Calculated properties

Formula; Symmetry; System; Functional; Remark; Result
cubic zinc-blende GaN with 25% of the cations substituted by Ca and 25% by Sn; -; zero stress, one Ga24Ca12Sn12N48 special quasirandom structure (SQS); r2SCAN+rVV10; -; crystal volume per cation-sublattice site 27.42 Å³
In-Zn-O in the amorphous phase (In:Zn at. ratio 1:2); -; O atom (neighbours Zn at 1.90 Å (which has 4 O), Zn at 2.01 Å (5 O), In at 2.10 Å (5 O)), quenched, defect-free, sample ID 1, 1 eV broadening applied, energy calibrant: measured ZnO peak; LAK with a full core hole on r2SCAN geometries; "such values missed their lab check; a learned potential made the glass"; "O K-edge XANES onset energy at σ = 0.25 Mb 531.29 eV; centre of gravity of the oxygen K-edge X-ray absorption spectrum over 528–548 eV 538.72 eV; O K-edge XAS peak position (1st of 4 peaks) 533.1 eV; O K-edge NEXAFS peak energy (2nd peak out of 4) 537.7 eV; O K-edge absorption peak energy (3rd of 4 peaks) 540.1 eV; location of the 4th of 4 maxima in the O K-edge absorption cross-section 544.2 eV"
wet-etch reaction in which HF in water breaks the Si-Si bond of silicon modeled as a SiH(SiH3)2-SiH3 cluster; -; direct mechanism with no adduct intermediate, 6 additional explicit waters, etchant concentration 1 mol/L; LC-ωPBE-D3(BJ)/SMD//B3LYP-D4; "this method missed its lab check; the change with temperature is unreliable"; log₁₀(k_TST/s⁻¹) per bond (80 °C, [etchant] = 1 M) -8.3
amorphous In-Ga oxide (In:Ga = 1:2); -; "O atom (bonded to 1 In and 3 Ga; 2.75 Å from the defect) at an O vacancy (charge 0; the missing O was bonded to 3 In and 1 Ga; nearest metals In at 1.7 Å, Ga at 2.1 Å, In at 2.3 Å, In at 2.4 Å and Ga at 3.0 Å)"; DFT (r2SCAN); "not checked against measurements; a learned potential made the glass; with the core hole its sign may differ"; "O 1s XPS binding energy shift (initial-state approximation) referenced to the mean of all O sites in the defect-free film 0.48 eV; initial-state O 1s core-level binding energy shift relative to the same atom in the defect-free structure 0.26 eV"
bare W(110) surface; -; "C atom (bonded to H, 2 C and Ru; C-C 1.44 to 1.47 Å, C-Ru 2.24 Å) of intact adsorbed (benzene)(1,3-cyclohexadiene)ruthenium, surface concentration Γ = 0.88 nm⁻²"; PBEsol ΔSCF on r2SCAN+rVV10 geometries; "not checked against measurements; partly dissociated, with a bond stretched by over 18%"; core-level C 1s binding-energy shift (relative to C bonded to H, 2 C and Ru in gaseous Ru(C6H6)(chd), 1.42, 1.43 and 2.13 Å from its heavy neighbours, after adding the adsorbate-free surface's work function) -0.47 eV
a-InGaZnO (In:Ga:Zn = 10:1:1); -; "In atom (with a share of the trapped electrons; neighbours O at 2.09, 2.19 and 2.26 Å; nearest metal Ga at 2.71 Å; 2.02 Å from the defect) at an O vacancy holding one H (charge -1; as H on metal; the missing O was bonded to 4 In; nearest metals In at 2.0 Å, In at 2.5 Å, In at 2.5 Å, Ga at 2.7 Å and In at 3.2 Å)"; DFT (r2SCAN); "such values missed their lab check, which had only other elements; a learned potential made the glass; it may ionize in a larger cell; metals trap two of the electrons, and in HSE06 such forms are almost never as stable as charge +1; includes a lasting rearrangement of the glass"; "¹¹⁵In quadrupolar coupling constant C_Q -304 MHz; EFG asymmetry parameter η 0.63"
(2×2) phase of fcc-site O on Ir(111) at 1/4 ML coverage; -; "C atom (bonded to 3 H and N; one of 8 alike) of intact adsorbed Zr(NMe2)4, surface concentration Γ = 0.98 nm⁻²"; PBEsol ΔSCF on r2SCAN+rVV10 geometries; not checked against measurements; core-level C 1s binding-energy shift (relative to C bonded to 3 H and N in gaseous Zr(NMe2)4, a mean over 8 such atoms, after adding the adsorbate-free surface's work function) -0.72 eV
gaseous SbMe2(NHtBu); -; name: (tert-butylamido)dimethylantimony; ωB97M-V//ωB97X-D3(BJ); -; "contribution of nitrogen 2p atomic orbitals to the molecular orbital that loses an electron on vertical ionization 71 %; contribution of carbon 2p atomic orbitals to the molecular orbital that loses an electron on vertical ionization 15 %; contribution of antimony 5p atomic orbitals to the molecular orbital that loses an electron on vertical ionization 4 %; RMS radius of the orbital vacated by vertical ionization 1.7 Å"
freestanding AlN thin film with (0001) orientation and 7 cation layers derived from the wurtzite structure (P63mc); -; 2×2 periodicity with 3 × (OH⁻ on the positive-polarization face + H⁺ on the negative-polarization face), Y_Al doping of 1 per 33 Å² cell in the outermost cation layer at the positive-polarization face; one-shot HSE06 on r2SCAN+rVV10 orbitals and geometries; "the same calculation in r2SCAN+rVV10 missed its lab check; includes a lasting rearrangement of the host"; segregation energy relative to the middle of the film (negative = favorable) -3.763 eV per Y
C in place of O with additional H near the interface of amorphous SiO2 atop amorphous InGaZnO4 in model 2; -; in the amorphous InGaZnO4, 1.9 Å away from interface 1; HISS; "one site in one model; a metastable level in HSE06; the glass itself may hold the carrier; includes a wider rearrangement of the stack; its depth differs with its charge; the same calculation in HSE06 missed its lab check"; Fermi level above the amorphous InGaZnO4 VBM at which charge states +3 and +2 have equal formation energy 3.55 eV
β-Ga2O3; -; substitutional C on the O site paired with substitutional S on the O site (C_O–S_O), charge +1, spin 1/2, on the O site with 3 Ga at a mean 1.91 Å and the O site with 3 Ga at a mean 1.91 Å, about C1 symmetry, nucleus: S with 1 C at 1.75 Å and 2 Ga at 2.23 to 2.35 Å, part of the defect, 1.75 Å from the atom with the most spin; PBEsol on HSE06 geometries; "this charge is never the stable one; the isotropic part lacks core polarization"; "isotropic hyperfine parameter a for ³³S 0.27 MHz; ³³S axial hyperfine coupling constant b (where A∥ = a + 2b) 13.1 MHz"
gas-phase Hhfac-elimination reaction Ir(hfac)(CO)2 + N2H4 → Ir(NH2NH)(CO)2 + Hhfac; -; Hhfac: hexafluoroacetylacetone (enol), hfac: hexafluoroacetylacetonate; ωB97M-V//ωB97X-D3(BJ); this method missed its lab check on activation energies; singlet TS enthalpy at 298 K with respect to the isolated reactants (step 2 of 2) 25.4 kJ mol⁻¹
In-Ga-O in the amorphous phase (In:Ga at. ratio 1:5); -; "O atom (bonded to 3 Ga; 3.69 Å from the defect) at interstitial H (charge -1; as a hydroxyl; nearest metals Ga at 2.5 Å, Ga at 2.5 Å, Ga at 2.6 Å, Ga at 2.6 Å and Ga at 3.0 Å)"; DFT (r2SCAN); "not checked against measurements; a learned potential made the glass; metals trap two of the electrons, and in HSE06 such forms are almost never as stable as charge +1; without the cell's charged background, about 0.2 eV higher per unit of positive charge; with the core hole its sign may differ"; "O 1s XPS binding energy shift (initial-state approximation) referenced to the mean of all O sites in the defect-free film -0.32 eV; initial-state O 1s core-level binding energy shift relative to the same atom in the defect-free structure 0.03 eV"
an O vacancy near the interface of monoclinic HfO2(001) on amorphous SiO2; -; 6.2 Å into the amorphous SiO2 from interface 1; TASK; "one site in one model; includes a wider rearrangement of the stack; the same calculation in HSE06 missed its lab check"; CTL (+2/0) relative to the m-HfO2 VBM 3.71 eV
diffusion of O along the (10-11)[1-210] symmetric tilt GB in hcp Ti; -; -; DFT (r2SCAN); this method missed its lab check; "E(substitutional O) − E(most stable O state there) 2.01 eV; energy of the O interstitial relative to the lowest-energy O configuration there 0.00 eV"
La2O3 (0001) (hexagonal, hydroxylated, 10.0 OH/nm²); -; "reaction O-AlCl2* + H2O → O-AlCl(OH)* + HCl (co-reactant's ligand exchange; following O-H* + AlCl3 → O-AlCl2* + HCl; the grafted Al is bonded to one O and one OH of the surface), slab model with a 1.20 nm² lateral cell"; r2SCAN+rVV10; not checked against measurements; pre-reaction adsorption energy, negative when bound -0.90 eV
hydroxylated monoclinic HfO2(-111) surface (2.3 terminal OH/nm², 2.3 bridging OH/nm²); -; O atom (bonded to N, and to Hf of the surface) of intact adsorbed Co(CO)3(NO), surface concentration Γ = 0.76 nm⁻²; PBEsol ΔSCF on r2SCAN+rVV10 geometries; "not checked against measurements; a bond of the surface opens"; O 1s binding energy minus that of O bonded to N in gaseous Co(CO)3(NO) -2.41 eV
rutile GeO2; -; substitutional Ir on the Ge site (Ir_Ge), charge 0, spin 1/2, about D2h symmetry, nucleus: Ge with 6 O at 1.86 to 1.92 Å, 2.92 Å from the atom with the most spin, mean of 2 alike; hybrid DFT (HSE06); the isotropic part lacks core polarization; "isotropic component of the germanium-73 hyperfine tensor 2.34 MHz; anisotropic ⁷³Ge hyperfine coupling constant b (A∥ = a + 2b) -0.07 MHz"
gas-phase protolysis Pt(MeCp)(CH3)3 + HBr → Pt(MeCp)(CH3)2Br + CH4; -; -; PBE0-D3(BJ)//ωB97X-D3(BJ); the same calculation in ωB97M-V missed its lab check on activation energies; singlet TS enthalpy at 298 K with respect to the isolated reactants (step 2 of 2) 78.8 kJ mol⁻¹
amorphous Al2O3 with 7.2 OH groups/nm²; -; "N atom (in C16H41N4Ta; bonded to H, 2 C and Ta; donating an H bond to O) of reacted Ta(NtBu)(NEt2)3 (turned into C16H41N4Ta (with H2 from the slab, on O)), surface concentration Γ = 0.45 nm⁻²"; HSE06 ΔSCF on r2SCAN+rVV10 geometries; "not checked against measurements; one small patch, and a learned potential made the glass; the surface is metastable, as it has a lower form; other products may be lower"; core-level N 1s binding-energy shift relative to N bonded to 2 C and Ta in gaseous Ta(NtBu)(NEt2)3 1.46 eV
TS2 for H3O⁺-promoted hydrolytic cleavage of the Si–O bond of SiF3–OSi(OH)3, a cluster model of SiO2, in water; -; "4 further explicit waters, etchant at 1 mol/L, associative path; at this point: H transfer"; B3LYP-D4/C-PCM; -; "silicon–oxygen separation along the bond to the leaving group 1.642 Å; imaginary-mode frequency νi (magnitude) 480 cm-1"
Si(100)(2×1) with two Cl atoms per dimer (one on each Si); -; "etch step (*Si)2(*SiCl)SnCl → the surface without it + SnCl2(g) (SnCl2 leaving, with its neighbour's Cl; Sn in place of the reacting Si atom), simulation box with 1.18 nm² in-plane area"; transition-state theory on HSE06-D3(BJ)//r2SCAN+rVV10; "r2SCAN+rVV10 missed its lab check on barriers; a structure isn't fully relaxed; for the first to leave a perfect terrace; the products lie above the transition state; the saddle may be that of another motion"; "base-10 logarithm of the rate constant k (s⁻¹) for crossing the activation barrier at 25 °C -53.7; base-10 logarithm of the rate constant k (s⁻¹) for crossing the activation barrier at 250 °C -24.2; base-10 logarithm of the rate constant k (s⁻¹) for crossing the activation barrier at 600 °C -8.4"
bixbyite In2O3; Ia-3; Al on In's site next to Ga on In's site, charge +1, spin 1/2, on the In site with 6 O at a mean 2.18 Å and the In site with 6 O at a mean 2.19 Å, about C1 symmetry, nucleus: Ga with 5 O at 1.91 to 2.06 Å, part of the defect, 2.71 Å from the atom with the most spin; r2SCAN on HSE06 geometries; "the isotropic part lacks core polarization; in a test radical the isotropic part was over 25% off the all-electron value"; "isotropic hyperfine parameter a(⁶⁹Ga) -40.6 MHz; axial hyperfine coupling constant b of ⁶⁹Ga (with A∥ = a + 2b) -1.02 MHz"
ordered Ga0.875Al0.125As; F-43m; substitutional Pt on the Ga site (Pt_Ga), chemically ordered alloy, 4a site, 4 As neighbors, mean bond length 2.46 Å; hybrid DFT (HSE06); -; "Pt–As nearest-neighbour bond length for charge +1 2.41 Å; off-centre displacement of the Pt atom at charge +1 0.11 Å; Pt–As nearest-neighbour bond length for charge 0 2.40 Å; off-centre displacement of the Pt atom at charge 0 0.09 Å; Pt–As nearest-neighbour bond length for charge -1 2.42 Å; off-centre displacement of the Pt atom at charge -1 0.10 Å"
Ru/o-ZrO2/Ru stack in short circuit ((111)-oriented Pca2_1 film, (0001)-oriented metal); -; 6 cation planes thick, hcp Ru strained to fit the film, abrupt single-domain model, polarization counted from cubic fluorite, with 1/2 O removed and 1/2 F added for each outermost cation at its top interface, polarized toward the top interface; TASK on r2SCAN+rVV10 geometries; not checked against measurements; change in the top electron barrier on going from the stoichiometric to the off-stoichiometric interface -0.12 eV
the gas-phase dissociative ionization e⁻ + ZrCl4(C2H4) → ZrCl3(C2H4) + Cl⁺ + 2 e⁻; -; -; CCSD(T)//ωB97X-D3(BJ); not checked against measurements; 0 K thermochemical threshold energy 16.98 eV
bare Co(0001) surface; -; "surface Co atom (bonded to 9 Co, and to C of the adsorbate; 0.1 Å above the adsorbate-free surface's top heavy atom) beside intact adsorbed W(CO)6, surface concentration Γ = 1.19 nm⁻²"; r2SCAN ΔSCF on r2SCAN+rVV10 geometries; "its lab check passed, but had no case like this; at best metastable, as a reacted form is lower; about the mean of a spin-split line"; "ΔEB(Co 2p3/2) relative to the substrate line 0.06 eV; ΔBE_initial(Co 2p3/2) vs. substrate peak -0.12 eV; Co 2p3/2 XPS shift due to final-state effects, measured from the substrate's own peak 0.18 eV"
monoclinic ZrO2; P21/c; Nb on Zr's site next to interstitial H, charge +1, spin 1/2, about C1 symmetry, nucleus: Zr with 7 O at 2.05 to 2.26 Å, 3.41 Å from the atom with the most spin; PBEsol on HSE06 geometries; -; atomic spin population (Voronoi partitioning) 0.019 electrons
the aqueous cleavage of the Si-N bond of SiF3-N(SiH3)2 (a cluster model of silicon nitride) by F⁻; -; 2 further explicit waters, etchant at 1 mol/L, associative path; PBE0-D3(BJ)/SMD//B3LYP-D4; this method missed its lab check; "ΔG of the first intermediate (adduct) vs. separated reactants at 25 °C -39.2 kJ mol⁻¹; ΔG(separated reactants → transition state 2) for forming the Si–O bond at 25 °C -9.6 kJ mol⁻¹; ΔG of the second intermediate vs. separated reactants (adduct, 25 °C) -16.3 kJ mol⁻¹; G(TS3, 2 H transfers) − ΣG(isolated reactants) at 25 °C 12.1 kJ mol⁻¹; Gibbs free energy of the third intermediate (adduct) relative to the separated reactants at 25 °C -36.1 kJ mol⁻¹; Gibbs free energy change at 25 °C on going from the separated reactants to transition state 4 (breaking of the Si-N bond) -32.9 kJ mol⁻¹"
wurtzite AlN; -; substitutional O on the N site paired with substitutional Zr on the Al site (O_N–Zr_Al), charge 0, spin 1, about Cs symmetry, nucleus: Zr with 4 N at 2.10 to 2.69 Å and 1 O at 2.21 Å, part of the defect and with the most spin; hybrid DFT (HSE06); "hardly checked against measurements for such a metal; the ground state is unsure; much of the isotropic part may be the PAW potential's error; the isotropic part is numerically unsure by about 3 MHz; the orbital term is left out, and may be large; the isotropic part lacks core polarization"; "smallest-magnitude principal value of the ⁹¹Zr hyperfine tensor 34.4 MHz; ⁹¹Zr hyperfine interaction tensor eigenvalue of second-largest magnitude 54.9 MHz; A(⁹¹Zr) principal value (largest in magnitude) 56.0 MHz"
wurtzite GaN; -; substitutional In on the Ga site paired with H in an interstitial position (In_Ga–H_i), spin-polarized, total moment 1 μB at charge state 0 and 0 μB at charge state -1, not the lowest-energy structure but a metastable one at charge state 0; HISS; "one charge is never the lowest (negative U); the pair isn't bound at some charges"; "mass-weighted structural difference ΔQ = (Σ mi ΔR_i²)^½ between charge states 0 and -1 2.11 amu^½ Å; maximum atomic displacement between charge states 0 and -1 0.27 Å"
two H on one O site, (2H)_O, in amorphous InGaZnO4 with a low density of 4.75 g/cm³; -; averaged across sites; HSE06 (relaxed in HSE06); "a learned potential made the glass; not checked against measurements; the RPA puts such levels lower in energy"; "E_CBM - E(0/+2) -0.09 eV; depth of the ε(+2/0) transition level below the CBM, after any downhill hop at each charge -0.07 eV"